a Ga vacancy near the interface of pseudomorphic Al0.25Ga0.75N on GaN(0001), 4.2 Å into the GaN from interface 2, the N face, (000-1), of GaN against Al0.25Ga0.75N, at a site bonded to 4 N
functional: HSE
remark: one site in one model; the defect moves or rebonds away from this site; includes a wider rearrangement of the stack; this method missed its lab check
Hubbard U of the defect level, U_eff, with q = +3 as the middle charge state: 0.74 eV

H⁺ release from aqueous [Sn(C2H4O2)(OH)(H2O)2]⁺ with elimination of H2O to form dissolved [Sn(C2H3O2)(OH)(H2O)], ligand, in any protonation state: acetate
functional: r2SCAN-D4/SMD//B3LYP-D4 with no outer waters and a literature proton hydration energy
remark: the same calculation in ωB97M-V/SMD missed its lab check; the method's mean absolute error on like measurements is 4.0 log units
negative base-10 logarithm of the acid dissociation constant at 25 °C: 0.4

Zn2SnO4 (P4122) with Al on 6.25% of the Zn sites (1.5×10²¹ cm⁻³), periodic array of neutral dopants, site beside 6 O, at the undoped r2SCAN lattice, site symmetry 2, no spin-orbit coupling
functional: HSE06 on r2SCAN geometries
remark: not checked against measurements
scattering potential of the dopant for conduction electrons (product of cell volume and r.m.s. matrix element, wave vector change 0.81 Å⁻¹, 1.69 eV from the band edge): 12 eV Å³

melt-quenched amorphous InGaZnO4 (quench rate 3 K/ps), O atom (bonded to 2 In, 1 Ga and 1 Zn; to 2 In and 1 Ga without the defect; 2.63 Å from the defect) at an O vacancy holding two H (charge 0; as two H on metals; the missing O was bonded to 2 In and 2 Zn; nearest metals In at 2.0 Å, Zn at 2.0 Å, Zn at 2.2 Å, In at 2.7 Å and Ga at 3.3 Å)
functional: LAK on r2SCAN geometries
remark: such values missed their lab check; a learned potential made the glass
¹⁷O NMR quadrupolar coupling parameter C_Q: 3.44 MHz

α-quartz SiO2 (#154), sodium–germanium defect pair (Na_{i}–Ge_{Si}), charge 0, spin 1/2, about C1 symmetry, nucleus: Si with 4 O at 1.60 to 1.63 Å, 3.06 Å from the atom with the most spin
functional: HSE
remark: this charge is never the stable one; the isotropic part lacks core polarization
²⁹Si isotropic hyperfine coupling constant: 7.03 MHz
²⁹Si anisotropic HFCC A_aniso (A∥ = A_iso + 2A_aniso): -0.73 MHz

an O vacancy with added N near the interface of amorphous HfO2 on amorphous SiO2, 2.7 Å into the amorphous HfO2 from interface 1
functional: r²SCAN
remark: one site in one model; the glass itself may hold the carrier; includes a wider rearrangement of the stack; the same calculation in HSE06 missed its lab check
+3/+1 trap level above the valence band edge of amorphous HfO2: 0.75 eV

Cl elimination from adsorbed SiHCl3 to adsorbed SiHCl2 on Si-terminated CoSi2(111) already carrying 9.0 Cl/nm², slab cell with a surface area of 1.12 nm²
functional: harmonic transition-state theory on r2SCAN+rVV10//rev-vdW-DF2
remark: the same calculation in rev-vdW-DF2 missed its lab check on clean surfaces' barriers; the surface itself rearranges; the barrier may be too high, as the path starts above the reactants' lowest state; the saddle has no imaginary mode on a rigid slab; may include a further rebuilding of the surface; the saddle is mainly another motion than the bond's breaking
log10 of the forward rate constant in s⁻¹ at 200 °C: -24.7
log10 of the forward rate constant in s⁻¹ at 300 °C: -18.3
log10 of the forward rate constant in s⁻¹ at 400 °C: -13.8

bond scission of adsorbed CHNH2 that gives NH2* and CH* on the Al-terminated (100) surface of NiAl
functional: harmonic transition-state theory on r2SCAN+rVV10//rev-vdW-DF2
remark: the same calculation in rev-vdW-DF2 missed its lab check on barriers
log10 of the forward rate constant in s⁻¹ at 200 °C: 4.9
log10 of the forward rate constant in s⁻¹ at 300 °C: 6.5
log10 of the forward rate constant in s⁻¹ at 400 °C: 7.7
log₁₀(k_−1/s⁻¹), reverse step, per site with θ = 1 for each reacting adsorbate, T = 300 °C: -7.9

thermal ALD of TaSi2 on Si-terminated TaSi2(10-12) from TaH3Cp2, then Si2Cl6, then H2, doses: 10 Pa for 2 s then 100 Pa for 10 s then 100 Pa for 10 s, with 5 s purges
functional: a mean-field microkinetic model on rev-vdW-DF2 (worse than guessing on published processes)
remark: this model missed its lab check; the model has no sink for the precursor's carbon, so any that stays limits growth; saturation is unsure, as dense layers rebuild the surface; no growth of TaSi2, with solid SiC favoured; that may be false, as this functional puts deposition too far uphill
net GPC (Si, 400 °C): 0.00 atoms/nm²
net GPC (Ta, 400 °C): 0.00 atoms/nm²

Mo (#229), cleavage through a sheet of interstitial C in the (100) plane, C coverage 2.52 atoms nm⁻² or 1 per 4 primitive 1×1 cells, no net cell charge, cleavage through a 1.58 Å interlayer gap
functional: r2SCAN+rVV10 on r2SCAN geometries
remark: not checked against measurements; r2SCAN probably overstates the clean faces' magnetism
E_seg per C atom (bulk → relaxed cleavage surface, negative values weaken cohesion): -2.58 eV
relative change in relaxed cleavage energy compared with the pristine crystal: -13.9 %
energy per unit cross-sectional area to cleave into two relaxed surfaces: 6.44 J/m²

GaN, scandium–lithium defect pair (Sc_{Ga}–Li_{Ga}), spin-polarized, total moment 2 μB at charge state 0 and 1 μB at charge state -1
functional: DD-r2SCAN
remark: the spin is unsure; such values missed their lab check
classical (Franck-Condon) emission energy for radiative electron capture at charge 0: 2.05 eV
vertical photoionization energy for hole emission from charge state 0: 1.64 eV

hydroxylated α-Al2O3(0001), with 15.3 bridging OH per nm², reaction O-Zr(NMe2)3* + H2O → O-Zr(NMe2)2(OH)* + HNMe2 (co-reactant's ligand exchange; following O-H* + Zr(NMe2)4 → O-Zr(NMe2)3* + HNMe2; the grafted Zr is bonded to one O and two OH of the surface), 1.37 nm² cell
functional: RPBE//r2SCAN+rVV10
remark: not checked against measurements
adsorption energy prior to reaction (negative values indicate binding): -0.15 eV
reaction energy from separated reactants to separated products: -0.93 eV
ΔE_rxn (separated reactants → separated products, best site found): -1.23 eV
ΔE (separated reactants → adsorbed products, before desorption): -0.28 eV
desorption energy E_des of the gaseous product: -0.66 eV

AlN, scandium–boron defect pair (Sc_{Al}–B_{Al}), defect charge +1, Cs point symmetry
functional: RPBE at r2SCAN's lattice
average distance between the defect B atom and 3 neighboring N atoms: 1.515 Å

hydroxylated monoclinic HfO2(001), with 7.6 bridging OH per nm², N atom (in C3H8HfN; bonded to 2 C and Hf) of the adsorbed product of the step O-H* + (O)2Hf(NEtMe)2* → (O)3Hf(NEtMe)* + HNEtMe (earlier: Hf(NEtMe)4 binds at O-H and loses NEtMe as HNEtMe, then the grafted group loses NEtMe as HNEtMe to another O-H), coverage 0.95 per nm²
functional: HSE06 ΔSCF on r2SCAN+rVV10 geometries
remark: not checked against measurements; the product may have lower forms
XPS chemical shift of N 1s referenced to N bonded to 2 C and one Hf in TEMAHf vapor: 0.00 eV

free-standing slab model of the anatase (I41/amd) TiO2 (101) surface containing 6 cation layers, 2×1 cell, bare, 1 Zr_Ti per 39 Å² cell, dopants in the second cation layer
functional: one-shot HSE06 on r2SCAN+rVV10 orbitals and geometries
remark: the same calculation in r2SCAN+rVV10 missed its lab check
segregation energy from the film's middle (negative if favorable): -0.054 eV per Zr

β-Si3N4, interstitial tantalum atom, μ_tot(q = -1) = 0 μB, μ_tot(q = -2) = 1 μB, q = -1 in a metastable atomic configuration
functional: HSE
remark: one charge is never the lowest (negative U); a lower electronic state was found; the same atoms are lower as another defect; such values missed their lab check
0 K emission peak width (FWHM) for capture of a CBM electron by the -1 charge state: 0.48 eV
emission bandwidth at 0 K for hole capture by a center of charge -2: 0.49 eV

second transition state in the aqueous cleavage of the Si-C bond of Si(OH)F2-CH3 (a cluster model of a low-k organosilicate) by OH⁻ with N(CH3)4⁺, 3 further explicit waters, etchant at 1 mol/L, its parts already together, associative path; at this point: Si-C breaks and H transfer
functional: ωB97M-V/SMD//B3LYP-D4
Wiberg bond index of the Si–C bond to the leaving group: 0.24
q_IAO(central Si): 1.97 e
IAO atomic charge on the departing C atom: -0.96 e

β-Ga2O3 (#12), germanium–beryllium defect pair (Ge_{Ga}–Be_{Ga}), charge +1, spin 1/2, on the Ga site with 4 O at a mean 1.84 Å and the Ga site with 4 O at a mean 1.84 Å, about C1 symmetry, nucleus: Ga with 6 O at 1.94 to 2.09 Å, 4.17 Å from the atom with the most spin
functional: DD-PBE0 on HSE06 geometries
remark: the isotropic part lacks core polarization
isotropic hf interaction constant a of ⁶⁹Ga: -3.85 MHz
b(⁶⁹Ga) (axial hf term, A∥ = a + 2b): 0.22 MHz

HBr-mediated Zn–Se bond scission in the ZnSe model cluster Zn(OH)(H2O)2-SeH in water, alternative to the most favorable pathway found, direct with no intermediate adduct, 3 additional explicit H₂O, 1 M preformed etchant complex
functional: LC-ωPBE-D3(BJ)/SMD//B3LYP-D4
remark: this method missed its lab check; the metal has fewer neighbors than in many solids, so may react far more easily than its film; the metal may hold too few waters; ωB97M-V's barriers on metals are below measured ones
ΔG‡ at 25 °C (maximum rise in G from the reactants or any prior minimum): 59.8 kJ mol⁻¹

the aqueous conversion of [ScBr(H2O)5]²⁺ (octahedral, singlet) to [ScBr(H2O)6]²⁺ (pentagonal bipyramidal, singlet), balanced by liquid water
functional: PBE0-D3(BJ)/SMD//B3LYP-D4 with no outer waters
remark: not checked against measurements
standard Gibbs energy change at 25 °C: 14.4 kJ mol⁻¹

near-interface oxygen vacancy in the a-Al2O3/ZnO(11-20) stack, 1.3 Å deep in the a-Al2O3 layer measured from interface 2, bonded to 2 Al and 1 Zn
functional: HSE
remark: one site in one model
M_tot (spin) for charge state 0: 0.00 μB
smallest Al-Al interatomic distance across the vacant site (charge state 0): 2.71 Å

monolayer H-terminated Ge(111) (one H per top Ge atom) after adsorbing 1.6 HF molecules per nm², removal of one surface atom as GeF2(g), 1.25 nm² slab cell
functional: r2SCAN+rVV10
remark: not checked against measurements; a rebuilt layer, which a real surface needn't reach; an upper bound
lowest-energy removal cost among the sites examined, any ligands taken off the surface: 2.84 eV

the reaction Ti(N(CH3)2)2Cl2* → Ti(CH3NCH2)(N(CH3)2)Cl2* + H* on Si-terminated C54-TiSi2(111) precovered with 5.1 I per nm², 1.36 nm² cell
functional: harmonic transition-state theory on RPBE//rev-vdW-DF2
remark: may be too fast, as any rise to the separated fragments isn't counted; the reactant is unbound in this method, so this means little
log10 of the forward rate constant in s⁻¹ at 200 °C: 0.7
log10 of the forward rate constant in s⁻¹ at 300 °C: 2.7
log10 of the forward rate constant in s⁻¹ at 400 °C: 4.1

reaction Rh(acac)(cod)* + O* → Rh(cyclo[CH2CH2CHCHCH2CHCHCH])(acac)* + OH* on Rh(211) precovered with 7.9 O per nm², 1.78 nm² cell, acac: acetylacetonate, cod: 1,5-cyclooctadiene
functional: r2SCAN+rVV10//rev-vdW-DF2
remark: the same calculation in rev-vdW-DF2 missed its lab check on clean surfaces' barriers; the layer rearranges into a higher form than its reference, and a lower one may exist; the clean surface was searched harder than the layer; the slab's lower magnetic state isn't used; it binds differently on the clean surface; the clean surface's cell may differ in width
change in transition-state energy from the clean surface, with both energies relative to the gas: 3.30 eV

complex of substitutional iron on the titanium site and one oxygen vacancy at a (110) 180° domain wall in tetragonal PbTiO3, a and b constrained to the SrTiO3 lattice, +1 charge state, sites at (0.5, 0.5, 0.5) and (0.5, 0.5, 0) in units of the non-polar reference cell, wall area per defect 91 Å²
functional: r2SCAN+rVV10
shortest bond length of Fe at its most favorable position at the domain wall: 1.91 Å
Fe Bader charge at the energetically favored wall site: 1.80 e
magnetic moment of Fe (at its best place at the wall): 4.01 μB
shortest bond length of Fe in the energetically favoured domain: 1.94 Å
AIM charge of Fe (Bader partitioning) in the domain of lowest energy: 1.80 e
magnetic moment of Fe (in its preferred domain): 4.02 μB

hydrogenated amorphous silicon, with 10% H (modelled as H12Si108), reaction Si-Si + CH3OH → Si-OCH3 + H-Si of one molecule with one Si-Si bond, at one 2.47 Å bond picked for a low transition state, with the attacked Si bonded to 4 Si, and the leaving Si to 4 Si at angles of 102°, 104° and 135° to the bond
functional: PBE0-D3(BJ) on r2SCAN+rVV10 geometries
remark: barely checked against measurements; a learned potential made the glass; other bonds change too; probably about 0.2 eV too low, to judge by coupled cluster on molecules; the highest of 3 saddles; includes the molecule's move from another atom, where it may react more easily
barrier height from the molecule's lowest-energy configuration adjacent to the bond: 1.06 eV

bare WC(0001), ending in W, ordered monolayer of the phosphonic acid C10H6F17O3P (R-PO(OH)2 → RPO3H* + ½ H2, R = 1H,1H,2H,2H-perfluorodecyl)
functional: rev-vdW-DF2
remark: not checked against measurements; a small difference, which magnifies errors
energy change per molecule added on taking the packing density from 2.28 to 2.73 per nm² (negative if energy is released): -3.7 eV
energy change per molecule added on taking the packing density from 2.73 to 3.42 per nm² (negative if energy is released): -3.7 eV

non-crystalline In–Ga–Zn oxide with [In]:[Ga]:[Zn] = 2:1:1, O atom (of a hydroxyl; neighbours Ga at 1.88 Å (which has 4 O), Ga at 1.92 Å (5 O); H at 0.981 Å; 0.98 Å from the defect) at interstitial H (charge +1; as a hydroxyl; nearest metals Ga at 2.4 Å, Ga at 2.6 Å, Ga at 2.8 Å, In at 3.1 Å and Zn at 3.1 Å)
functional: HSE06 ΔSCF on r2SCAN geometries
remark: a learned potential made the glass; without the cell's charged background, about 0.2 eV higher per unit of positive charge
O 1s chemical shift in binding energy, referenced to the average of all O sites in the defect-free film: 2.20 eV

amorphous Ga-Zn mixed oxide with a molar Ga-to-Zn ratio of 1:5, Zn atom (bonded to 4 O; 2.84 Å from the defect) at an O vacancy holding one H (charge +1; as H on metal; the missing O was bonded to 1 Ga and 2 Zn; nearest metals Zn at 1.7 Å, Zn at 1.9 Å, Ga at 2.4 Å, Zn at 2.8 Å and Zn at 2.8 Å)
functional: LAK on r2SCAN geometries
remark: such values missed their lab check; a learned potential made the glass
⁶⁷Zn C_Q: 20.9 MHz

polar tetragonal (P4mm) PbTiO3(001) slab between the (001) faces of two short-circuited aluminum electrodes, 16 cation-plane slab terminated by TiO2 at the bottom and PbO at the top, Al electrodes (fcc) strained in-plane to the film, abrupt interfaces, single domain, P up (away from the bottom interface)
functional: r2SCAN+rVV10
remark: not checked against measurements; carriers spilled into the film in r2SCAN+rVV10, so barriers and fields reflect a pinned band edge, not the interface
OOP polarization at E = 0 for the atomic configuration at the center of the film: 98.4 μC/cm2
electric displacement field at the center of the film: 99.4 μC/cm2

adsorbed CHOH on Ru(0001) bearing 2.9 preadsorbed trimethylenemethane (tmm) units per nm², 1.02 nm² cell, tmm: trimethylenemethane
functional: rev-vdW-DF2
remark: an adsorbed state may be short-lived
smallest bond length between C of the adsorbate and Ru of the surface: 2.02 Å
smallest bond length between O of the adsorbate and Ru of the surface: 2.22 Å
C–H bond distance in the adsorbate: 1.11 Å
C–O bond distance in the adsorbate: 1.48 Å
O–H bond distance in the adsorbate: 0.98 Å

bare (10-10) facet of hexagonal wurtzite ZnO, C atom (in C2H6Al; bonded to 3 H and Al, and to Zn of the surface) of the adsorbed product of the step AlMe3 → AlMe2* + Me*, 0.75 nm⁻² coverage
functional: HSE06 ΔSCF on r2SCAN+rVV10 geometries
remark: not checked against measurements; the product may have lower forms
C 1s binding energy shift relative to C bonded to 3 H and Al in gas-phase trimethylaluminum: -0.38 eV